Relaxed structures from a DFT study of these cases:
- N on O's site with added H near the interface of amorphous HfO2 on amorphous In3GaZn2O8
- N on O's site near the interface of amorphous HfO2 on amorphous In3GaZn2O8

They can include metastable forms and reference structures, such as a clean host or a free molecule. Learned potentials proposed many of the starting structures, and made any amorphous part.

A periodic cell (Ga10HHf40In30NO159Zn20, charge +5, net moment 1 μB), relaxed in r2SCAN:
261
Lattice="11 0 0 0 11 0 0 0 26.6804" pbc="T T T"
O 5.218 3.361 0.041
In 1.652 9.262 0.27
O 4.273 5.823 0.375
O 4.999 10.976 0.548
Ga 0.754 4.121 0.707
O 3.39 8.293 0.775
In 9.58 1.833 0.921
O 10.394 5.45 0.901
Zn 4.907 1.796 1.052
O 0.228 7.807 1.172
O 6.954 5.42 1.422
O 7.396 9.633 1.479
Zn 6.866 7.496 1.578
In 9.581 9.366 1.813
O 0.484 2.675 1.9
O 0.661 10.208 1.911
In 1.769 0.972 1.977
Zn 5.66 4.106 2.004
O 1.839 5.056 2.013
In 4.753 9.502 1.997
Zn 7.157 0.452 2.14
In 3.567 6.55 2.153
O 9.174 0.402 2.445
In 8.766 5.238 2.366
Ga 0.608 6.453 2.421
O 8.703 7.427 2.357
O 3.432 2.167 2.466
O 6.204 2.219 2.566
O 8.992 3.176 2.771
O 5.287 7.637 2.864
O 3.073 10.478 3.026
Zn 2.911 3.851 3.249
O 1.986 7.336 3.327
O 4.543 4.967 3.394
O 5.755 10.666 3.566
Zn 4.318 0.923 3.686
O 10.495 5.699 3.7
In 1.484 9.274 3.716
Zn 7.544 2.444 3.931
In 10.865 3.497 3.882
O 10.277 9.152 3.991
O 0.589 1.303 4.089
In 9.867 0.165 4.449
O 7.82 5.541 4.353
In 9.1 7.408 4.532
In 5.745 6.42 4.623
O 7.934 0.672 4.925
O 1.869 3.655 4.95
O 7.149 7.954 5.164
In 6.588 9.868 5.288
O 3.481 1.32 5.635
O 3.808 6.778 5.634
O 9.748 3.528 5.685
H 3.741 2.24 5.817
O 6.985 3.066 5.755
O 1.853 9.314 5.782
Ga 8.055 4.581 5.909
In 1.322 1.583 5.956
In 2.658 5.158 6.248
Ga 3.281 8.348 6.431
O 4.67 9.638 6.41
O 10.699 0.174 6.503
O 6.174 5.435 6.512
O 9.913 7.816 6.459
Zn 0.213 9.202 6.827
In 7.702 1.396 6.885
Ga 4.344 0.293 7.04
Zn 5.511 3.624 7.066
O 7.35 10.359 7.196
O 1.021 5.482 7.406
O 5.563 1.537 7.451
In 10.574 4.008 7.589
O 8.75 5.183 7.579
O 3.659 4.002 7.723
O 0.901 2.399 7.795
Ga 9.261 6.961 7.896
Zn 6.224 6.457 8.052
O 2.9 7.812 8.16
O 2.981 0.047 8.312
O 8.969 2.138 8.322
In 10.566 0.631 8.601
O 7.689 7.52 8.721
O 0.538 9.66 8.778
Zn 1.529 6.53 8.945
O 6.33 3.692 8.977
Zn 2.303 2.917 9.116
In 7.33 9.583 9.07
N 2.335 0.883 9.278
O 10.536 7.019 9.264
Zn 5.771 1.782 9.431
In 2.513 9.301 9.531
In 8.246 3.712 9.646
O 9.219 10.132 9.732
O 10.286 4.294 9.764
In 4.506 4.536 9.802
O 5.433 6.42 9.83
O 4.125 2.487 10.016
O 6.677 0.334 10.152
O 2.77 5.727 10.281
Ga 10.559 8.825 10.275
O 2.426 0.32 10.444
O 10.637 1.173 10.583
Ga 9.972 5.981 10.805
O 1.403 8.039 10.827
O 6.691 8.971 11.007
O 4.008 9.297 11.034
O 1.774 3.056 11.083
In 7.137 7.016 11.098
In 8.619 0.604 11.228
O 8.195 5.274 11.172
In 3.913 7.256 11.264
O 9.287 7.719 11.318
O 8.505 2.691 11.523
In 10.706 3.047 11.59
Ga 5.543 10.289 11.626
In 3.658 2.048 12.01
Zn 0.824 0.413 12.059
O 4.145 4.175 12.107
O 10.866 9.721 12.122
In 2.104 4.858 12.162
O 10.968 5.253 12.184
O 5.439 1.025 12.398
O 5.52 6.761 12.569
Zn 8.097 4.054 12.903
In 1.262 8.287 12.92
O 7.977 10.665 12.946
O 2.741 6.691 13.127
In 9.142 8.848 13.136
O 10.72 1.609 13.185
O 2.449 0.872 13.293
Ga 5.083 5.137 13.347
O 5.231 9.851 13.578
O 6.447 4.042 13.801
O 1.29 3.896 13.918
O 10.652 7.445 13.902
O 7.761 7.633 13.988
Zn 5.937 8.088 14.042
Hf 6.361 0.458 14.299
Zn 3.399 10.372 14.309
O 9.25 4.459 14.382
Hf 10.965 5.522 14.419
Hf 1.181 2.01 14.741
O 2.272 8.765 14.677
Zn 9.803 0.743 14.781
O 4.353 5.312 15.033
O 5.148 1.931 15.11
O 0.518 10.935 15.314
O 8.098 0.401 15.392
Hf 3.179 7.017 15.421
Zn 8.286 6.727 15.574
O 10.508 2.427 15.724
O 4.931 8.016 15.667
Hf 5.83 3.874 15.811
O 1.493 5.925 15.803
O 2.482 2.391 16.213
O 9.977 5.913 16.241
O 3.104 10.748 16.214
O 5.844 10.755 16.168
O 7.484 2.755 16.352
O 6.991 5.42 16.381
Hf 9.237 3.845 16.48
Hf 1.368 9.732 16.69
Hf 4.337 1.188 16.892
O 7.659 7.95 17.027
Hf 5.835 8.944 17.241
O 2.528 7.858 17.267
O 10.818 8.278 17.348
Hf 7.809 0.904 17.35
O 4.676 3.402 17.368
O 0.147 4.13 17.599
O 9.513 10.684 17.645
Hf 0.646 6.399 17.667
Hf 2.027 3.321 17.921
O 9.25 2.091 18.224
O 8.624 4.641 18.239
O 5.964 1.271 18.325
Hf 9.066 8.804 18.331
Hf 7.077 6.021 18.364
O 5.314 7.389 18.425
O 4.495 9.934 18.512
O 7.248 10.031 18.52
O 1.317 10.675 18.455
O 3.368 1.877 18.681
O 2.201 5.193 18.7
O 0.902 2.137 19.117
Hf 10.504 0.565 19.231
O 5.994 4.816 19.373
Hf 3.617 8.161 19.395
Hf 5.247 2.998 19.464
Hf 10.064 3.68 19.455
O 10.685 5.876 19.503
O 8.353 7.191 19.486
O 1.501 7.72 19.721
O 10.035 9.483 19.984
Hf 2.524 0.669 20.11
Hf 5.923 10.724 20.056
O 6.84 2.418 20.506
Hf 1.539 5.778 20.632
O 4.529 1.041 20.745
O 9.836 1.936 20.693
O 3.629 6.588 20.67
O 2.728 9.7 20.738
O 8.739 4.501 20.769
O 5.096 9.05 20.903
O 0.651 0.179 21.002
O 0.508 3.984 21.031
O 4.297 3.68 21.163
Hf 9.295 6.357 21.151
Hf 0.712 9.068 21.188
O 7.352 10.678 21.401
O 2.311 1.917 21.733
O 0.116 6.975 21.878
Hf 7.48 3.472 21.992
Hf 0.328 2.131 22.073
O 8.01 7.617 22.09
Hf 4.401 5.479 22.223
O 6.409 5.193 22.394
O 2.269 5.597 22.529
Hf 3.921 9.123 22.591
Hf 4.15 2.152 22.682
Hf 8.202 9.522 22.67
O 1.977 8.548 22.817
O 10.219 9.399 22.801
O 4.176 0.023 23.135
O 8.839 5.394 23.12
O 6.194 2.34 23.272
O 8.904 2.591 23.263
O 4.829 7.361 23.281
O 0.619 0.655 23.74
O 4.062 4.05 23.669
O 0.444 3.23 23.808
Hf 7.214 6.601 23.784
Hf 1.385 6.847 23.783
O 7.239 8.652 24.272
O 8.607 10.894 24.29
Hf 9.719 4.155 24.489
O 3.235 1.847 24.616
Hf 7.525 1.676 24.671
Hf 10.508 10.251 24.683
O 10.942 5.884 24.848
O 3.704 9.172 24.87
O 6.104 0.192 24.969
O 5.735 5.801 25.034
O 2.809 6.274 25.053
O 0.572 8.476 25.241
Hf 4.093 0.086 25.262
Hf 1.176 1.898 25.276
O 8.017 3.496 25.472
O 8.378 6.324 25.545
Hf 3.829 4.374 25.631
Hf 4.476 7.394 25.625
Hf 7.266 9.85 26.074
O 10.814 0.577 26.206
O 10.567 3.143 26.184
Hf 10.094 7.087 26.222
O 2.131 3.548 26.294
Zn 6.906 4.839 26.268
O 9.265 9.084 26.26
O 2.348 0.316 26.528
O 6.013 8.282 26.613
O 7.868 0.96 26.675

A periodic cell (Ga10HHf40In30NO159Zn20, charge +5, net moment 1 μB), relaxed in r2SCAN:
261
Lattice="11 0 0 0 11 0 0 0 26.6804" pbc="T T T"
O 5.194 3.33 0.033
In 1.627 9.252 0.294
O 4.247 5.802 0.37
O 4.99 10.962 0.539
Ga 0.73 4.107 0.718
O 3.374 8.276 0.763
In 9.554 1.819 0.937
O 10.364 5.436 0.897
Zn 4.865 1.779 1.095
O 0.2 7.791 1.184
O 6.925 5.413 1.407
O 7.36 9.628 1.484
Zn 6.827 7.484 1.585
In 9.542 9.352 1.828
O 0.445 2.657 1.894
O 0.609 10.203 1.913
In 1.731 0.965 1.988
Zn 5.64 4.091 2.001
O 1.808 5.035 2.026
In 4.716 9.503 2.005
In 3.533 6.527 2.148
Zn 7.117 0.437 2.172
In 8.729 5.222 2.365
Ga 0.579 6.43 2.433
O 8.66 7.415 2.366
O 9.136 0.387 2.457
O 3.4 2.149 2.465
O 6.222 2.226 2.525
O 8.963 3.166 2.772
O 5.247 7.631 2.873
O 3.019 10.443 2.989
Zn 2.893 3.818 3.295
O 1.961 7.321 3.322
O 4.515 4.955 3.383
O 5.695 10.671 3.57
O 10.444 5.694 3.704
In 1.44 9.252 3.712
Zn 4.199 0.898 3.792
Zn 7.502 2.435 3.938
In 10.82 3.476 3.903
O 10.233 9.133 4.005
O 0.529 1.335 4.104
O 7.736 5.518 4.342
In 9.832 0.162 4.464
In 9.06 7.379 4.536
In 5.694 6.394 4.624
O 7.886 0.663 4.921
O 1.789 3.704 4.958
O 7.112 7.92 5.199
In 6.543 9.841 5.276
O 3.445 1.283 5.54
O 9.613 3.559 5.653
O 3.756 6.708 5.668
O 6.883 3.031 5.764
O 1.832 9.251 5.77
In 1.441 1.514 5.926
Ga 7.924 4.575 5.916
In 2.649 5.076 6.305
Ga 3.276 8.318 6.419
O 4.662 9.598 6.441
O 10.682 0.089 6.464
O 6.09 5.375 6.538
O 9.949 7.703 6.461
Zn 0.186 9.162 6.801
Ga 4.23 0.326 6.86
In 7.603 1.364 6.886
Zn 5.392 3.51 7.047
O 7.379 10.309 7.17
O 5.492 1.455 7.512
In 10.398 3.903 7.559
O 8.651 5.188 7.592
O 0.744 2.29 7.719
O 1.144 5.103 7.725
O 3.653 3.968 7.877
Ga 9.24 6.939 7.919
O 2.813 0.19 8.136
Zn 6.205 6.4 8.073
O 2.858 7.836 8.159
O 8.876 2.165 8.297
In 10.486 0.608 8.514
O 7.667 7.51 8.751
O 0.509 9.637 8.779
Zn 1.96 3.325 8.882
Zn 1.558 6.561 8.983
O 6.206 3.594 9.064
In 7.275 9.569 9.054
N 2.58 1.121 9.172
O 10.578 7.032 9.266
Zn 5.587 1.694 9.429
In 2.54 9.439 9.441
In 8.136 3.694 9.689
O 10.158 4.303 9.737
O 9.167 10.15 9.678
In 4.482 4.489 9.906
O 5.44 6.404 9.861
O 6.65 0.318 10.107
Ga 10.492 8.874 10.216
O 2.375 0.429 10.28
O 2.819 5.707 10.295
O 10.574 1.184 10.489
H 3.298 2.304 10.601
O 4.274 2.399 10.642
O 1.715 3.203 10.813
Ga 9.945 5.962 10.787
O 1.774 8.052 10.847
O 4.233 9.406 10.788
In 7.118 7.063 11.096
In 8.579 0.614 11.202
O 8.143 5.3 11.193
In 3.865 7.361 11.182
O 6.931 9.069 11.17
O 9.334 7.713 11.291
In 10.712 3.045 11.495
O 8.517 2.699 11.556
Ga 5.641 10.348 11.605
Zn 0.935 0.471 11.832
O 0.002 9.701 11.965
In 2.092 4.835 12.128
O 10.957 5.251 12.161
O 4.122 4.278 12.271
O 5.995 1.067 12.463
O 5.477 6.923 12.553
In 4.367 2.268 12.883
Zn 8.072 4.085 12.903
In 1.336 8.3 12.895
O 10.912 1.583 13.072
In 9.225 8.823 13.094
O 8.328 10.743 13.069
O 2.75 6.663 13.183
O 2.703 1.019 13.352
Ga 5.056 5.362 13.408
O 5.299 9.948 13.56
O 6.342 4.068 13.706
O 1.309 3.914 13.904
O 10.712 7.467 13.876
O 7.796 7.663 13.981
Zn 5.988 8.184 14.036
Hf 6.583 0.411 14.364
O 9.241 4.494 14.357
Hf 10.995 5.526 14.393
Zn 3.448 10.424 14.351
Zn 9.854 0.683 14.635
Hf 1.227 2.003 14.695
O 2.32 8.816 14.659
O 5.136 1.917 14.948
O 4.409 5.375 15.122
O 0.583 10.949 15.282
Hf 3.182 7.058 15.428
O 8.248 0.226 15.495
O 10.496 2.412 15.614
Zn 8.341 6.755 15.559
O 4.948 8.088 15.64
Hf 5.895 3.895 15.776
O 1.511 5.938 15.794
O 2.519 2.414 16.192
O 7.504 2.658 16.207
O 10.005 5.904 16.221
O 5.902 10.826 16.207
O 7.068 5.39 16.333
O 3.14 10.759 16.264
Hf 9.251 3.817 16.433
Hf 1.388 9.749 16.696
Hf 4.373 1.209 16.901
O 7.672 7.926 17.033
Hf 5.849 8.944 17.25
O 4.788 3.332 17.305
O 2.531 7.885 17.256
O 10.829 8.273 17.341
Hf 7.851 0.86 17.381
O 0.138 4.096 17.56
Hf 0.652 6.395 17.65
O 9.552 10.661 17.702
Hf 2.001 3.304 17.906
O 9.263 2.086 18.203
O 8.62 4.605 18.198
Hf 7.106 6.013 18.341
Hf 9.087 8.783 18.348
O 5.993 1.26 18.355
O 5.325 7.386 18.401
O 4.522 9.926 18.519
O 7.272 10.012 18.525
O 1.335 10.675 18.465
O 3.387 1.887 18.667
O 2.2 5.17 18.674
O 0.909 2.127 19.117
Hf 10.524 0.552 19.262
O 5.983 4.82 19.316
Hf 10.056 3.671 19.442
Hf 3.635 8.158 19.415
Hf 5.275 2.996 19.472
O 10.689 5.863 19.474
O 8.355 7.166 19.486
O 1.521 7.711 19.72
O 10.047 9.45 20.006
Hf 2.54 0.673 20.114
Hf 5.929 10.712 20.064
O 6.856 2.445 20.517
Hf 1.544 5.766 20.621
O 4.538 1.033 20.745
O 9.841 1.933 20.689
O 8.724 4.497 20.734
O 3.64 6.56 20.65
O 2.738 9.7 20.741
O 5.1 9.034 20.907
O 0.664 0.17 21.013
O 0.498 3.983 21.02
O 4.31 3.675 21.158
Hf 9.299 6.341 21.157
Hf 0.725 9.055 21.2
O 7.37 10.667 21.393
O 2.312 1.923 21.728
O 0.123 6.962 21.863
Hf 7.497 3.486 22.019
Hf 0.329 2.131 22.085
O 8.023 7.601 22.091
Hf 4.396 5.473 22.231
O 6.404 5.193 22.389
O 2.264 5.592 22.517
Hf 3.925 9.121 22.61
Hf 4.154 2.151 22.69
Hf 8.215 9.509 22.669
O 1.985 8.536 22.821
O 10.231 9.381 22.807
O 4.166 0.028 23.135
O 8.826 5.357 23.098
O 6.197 2.337 23.264
O 8.918 2.577 23.266
O 4.831 7.351 23.273
O 0.61 0.653 23.743
O 4.054 4.041 23.665
O 0.447 3.232 23.81
Hf 7.204 6.595 23.788
Hf 1.379 6.835 23.785
O 7.237 8.645 24.261
O 8.609 10.881 24.277
Hf 9.714 4.146 24.501
O 3.232 1.849 24.625
Hf 7.524 1.656 24.67
Hf 10.504 10.243 24.694
O 10.931 5.878 24.842
O 3.72 9.165 24.859
O 6.098 0.18 24.957
O 5.724 5.789 25.03
O 2.801 6.261 25.038
O 0.565 8.464 25.25
Hf 4.085 0.083 25.272
Hf 1.164 1.888 25.287
O 7.997 3.487 25.456
O 8.376 6.303 25.523
Hf 3.812 4.346 25.635
Hf 4.463 7.379 25.631
Hf 7.249 9.842 26.079
O 10.802 0.566 26.209
O 10.546 3.126 26.181
Hf 10.081 7.079 26.224
O 2.106 3.543 26.297
Zn 6.878 4.809 26.264
O 9.246 9.07 26.263
O 2.33 0.298 26.522
O 6.011 8.258 26.601
O 7.87 0.94 26.655

A periodic cell (Ga10HHf40In30NO159Zn20, charge +5, net moment 1 μB), relaxed in r2SCAN:
261
Lattice="11 0 0 0 11 0 0 0 26.6804" pbc="T T T"
O 5.223 3.361 0.046
In 1.669 9.271 0.273
O 4.3 5.834 0.381
O 5.005 10.997 0.565
Ga 0.783 4.103 0.751
O 3.406 8.306 0.799
In 9.602 1.838 0.947
O 10.418 5.441 0.92
Zn 4.899 1.814 1.115
O 0.266 7.802 1.204
O 6.995 5.424 1.423
O 7.384 9.651 1.495
Zn 6.878 7.49 1.573
In 9.581 9.37 1.815
O 0.654 10.225 1.905
In 1.802 0.977 2.009
O 0.513 2.659 1.953
Zn 5.682 4.13 2.01
O 1.878 5.064 2.01
In 4.772 9.533 2.027
Zn 7.152 0.472 2.149
In 3.578 6.558 2.158
O 8.72 7.436 2.344
O 9.181 0.396 2.444
In 8.797 5.214 2.387
Ga 0.628 6.424 2.445
O 3.464 2.167 2.516
O 6.29 2.263 2.508
O 9.058 3.167 2.823
O 5.303 7.659 2.86
O 3.06 10.455 3.046
Zn 2.967 3.853 3.325
O 4.58 5.008 3.399
O 1.998 7.304 3.391
O 5.741 10.704 3.604
O 10.487 5.712 3.716
In 1.465 9.236 3.662
Zn 4.248 0.919 3.848
Zn 7.551 2.483 3.926
In 10.937 3.468 3.994
O 10.294 9.167 4.034
O 0.638 1.287 4.218
In 9.868 0.204 4.432
O 7.805 5.564 4.354
In 9.102 7.401 4.511
In 5.757 6.466 4.619
O 7.944 0.705 4.913
O 1.862 3.933 4.927
O 7.168 7.995 5.176
In 6.612 9.912 5.319
O 3.512 1.261 5.613
O 6.944 3.083 5.74
O 9.681 3.565 5.701
O 3.841 6.927 5.664
O 1.854 9.469 5.801
Ga 8.003 4.606 5.92
In 1.552 0.744 6.003
In 2.67 5.327 6.264
H 1.598 3.105 6.423
O 6.145 5.436 6.498
O 9.934 7.677 6.453
Ga 3.335 8.482 6.482
O 10.621 0.043 6.575
O 4.757 9.692 6.598
Zn 0.156 9.074 6.829
In 7.723 1.456 6.857
Ga 4.353 0.436 6.988
Zn 5.43 3.59 7.023
O 1.253 2.588 7.209
O 7.51 10.394 7.2
O 5.639 1.552 7.521
O 1.031 5.448 7.494
In 10.563 3.957 7.565
O 8.702 5.14 7.628
O 3.682 4.167 7.775
Ga 9.217 6.914 7.912
Zn 6.199 6.44 8.044
O 2.751 0.154 8.134
O 2.824 7.896 8.159
O 9.072 2.155 8.269
In 10.334 0.418 8.641
O 7.659 7.531 8.704
O 0.443 9.574 8.777
Zn 2.383 2.989 8.944
O 6.329 3.698 8.995
Zn 1.504 6.549 9
In 7.229 9.591 9.041
N 2.094 0.964 9.124
O 10.47 6.982 9.297
Zn 5.8 1.805 9.479
In 2.436 9.371 9.54
In 8.249 3.713 9.623
O 10.297 4.248 9.74
In 4.515 4.546 9.824
O 5.434 6.426 9.826
O 9.121 10.045 9.818
O 4.092 2.459 9.945
O 6.679 0.338 10.193
O 2.272 0.41 10.282
O 2.798 5.796 10.303
Ga 10.501 8.756 10.315
O 10.58 1.117 10.567
Ga 9.945 5.944 10.821
O 1.328 8.039 10.807
O 6.435 8.908 10.88
O 1.769 3.102 10.976
In 7.14 7.021 11.08
O 3.838 9.388 11.127
O 8.181 5.256 11.159
In 3.964 7.323 11.247
In 8.579 0.595 11.297
O 9.229 7.691 11.371
O 8.502 2.686 11.51
In 10.722 3.016 11.543
Ga 5.485 10.3 11.647
In 3.594 2.044 11.934
Zn 0.766 0.38 12.079
O 4.144 4.156 12.077
In 2.105 4.878 12.125
O 10.96 5.228 12.177
O 10.828 9.693 12.158
O 5.373 1.031 12.405
O 5.532 6.752 12.565
Zn 8.097 4.032 12.905
In 1.269 8.267 12.909
O 7.878 10.576 12.929
O 2.756 6.695 13.115
O 2.411 0.858 13.235
O 10.691 1.611 13.174
In 9.146 8.823 13.2
Ga 5.076 5.121 13.329
O 5.203 9.836 13.581
O 6.441 4.032 13.798
O 1.314 3.879 13.879
O 10.665 7.412 13.901
O 7.748 7.627 14.029
Zn 5.924 8.073 14.055
Hf 6.332 0.447 14.306
Zn 3.368 10.368 14.287
O 9.244 4.448 14.385
Hf 10.969 5.491 14.417
Hf 1.193 2.01 14.725
O 2.26 8.758 14.671
Zn 9.818 0.75 14.831
O 4.349 5.304 15.015
O 5.143 1.925 15.125
O 0.526 10.933 15.304
O 8.089 0.423 15.365
Hf 3.169 7.008 15.41
Zn 8.285 6.706 15.598
O 10.531 2.441 15.715
O 4.92 8.003 15.68
Hf 5.82 3.874 15.814
O 1.498 5.894 15.8
O 2.479 2.384 16.206
O 9.983 5.9 16.238
O 3.104 10.744 16.197
O 5.848 10.746 16.171
O 7.481 2.759 16.358
O 6.976 5.418 16.396
Hf 9.237 3.839 16.491
Hf 1.372 9.722 16.696
Hf 4.332 1.179 16.901
O 7.657 7.943 17.04
O 2.505 7.851 17.25
Hf 5.832 8.934 17.25
Hf 7.804 0.904 17.346
O 10.812 8.273 17.348
O 4.664 3.402 17.371
O 0.152 4.128 17.604
O 9.509 10.685 17.636
Hf 0.652 6.394 17.666
Hf 2.034 3.321 17.918
O 9.253 2.094 18.212
O 8.631 4.646 18.242
O 5.966 1.272 18.326
Hf 9.065 8.804 18.339
Hf 7.08 6.02 18.378
O 5.315 7.39 18.44
O 4.493 9.936 18.511
O 7.247 10.031 18.523
O 1.319 10.674 18.451
O 3.367 1.873 18.683
O 2.206 5.191 18.702
O 0.907 2.139 19.117
Hf 10.508 0.567 19.23
O 5.995 4.812 19.378
Hf 3.63 8.165 19.427
Hf 5.248 2.997 19.477
Hf 10.073 3.682 19.462
O 10.696 5.878 19.505
O 8.36 7.191 19.495
O 1.518 7.724 19.732
O 10.042 9.49 19.982
Hf 2.523 0.677 20.123
Hf 5.924 10.725 20.062
O 6.844 2.419 20.513
Hf 1.55 5.778 20.641
O 4.53 1.043 20.749
O 9.84 1.938 20.69
O 3.64 6.58 20.681
O 8.741 4.501 20.769
O 2.729 9.711 20.753
O 5.09 9.049 20.907
O 0.65 0.184 21.003
O 0.51 3.985 21.039
O 4.306 3.682 21.178
Hf 9.307 6.354 21.16
Hf 0.717 9.071 21.199
O 7.351 10.668 21.405
O 2.312 1.921 21.745
O 0.128 6.976 21.881
Hf 7.49 3.47 22.003
Hf 0.326 2.132 22.088
O 8.025 7.612 22.098
Hf 4.413 5.482 22.247
O 6.424 5.194 22.407
O 2.276 5.598 22.54
Hf 3.923 9.133 22.613
Hf 4.158 2.154 22.697
Hf 8.213 9.519 22.677
O 1.981 8.555 22.83
O 10.23 9.397 22.803
O 4.195 0.03 23.148
O 8.863 5.388 23.125
O 6.205 2.339 23.28
O 8.922 2.592 23.268
O 4.824 7.371 23.292
O 0.628 0.654 23.746
O 4.073 4.051 23.686
O 0.453 3.23 23.824
Hf 7.244 6.597 23.802
Hf 1.398 6.848 23.798
O 7.262 8.648 24.28
O 8.622 10.89 24.291
Hf 9.735 4.16 24.512
O 3.242 1.845 24.623
Hf 7.543 1.673 24.681
Hf 10.521 10.251 24.691
O 10.96 5.885 24.866
O 3.71 9.184 24.889
O 6.121 0.19 24.98
O 5.756 5.81 25.036
O 2.821 6.28 25.066
Hf 4.11 0.098 25.285
Hf 1.187 1.896 25.292
O 0.582 8.474 25.258
O 8.03 3.497 25.476
O 8.41 6.314 25.551
Hf 4.493 7.401 25.635
Hf 3.835 4.376 25.651
Hf 7.283 9.854 26.086
O 10.825 0.573 26.208
O 10.587 3.142 26.214
O 2.145 3.536 26.312
Zn 6.907 4.827 26.276
Hf 10.118 7.08 26.253
O 9.277 9.078 26.28
O 2.36 0.325 26.546
O 6.036 8.283 26.61
O 7.904 0.957 26.67
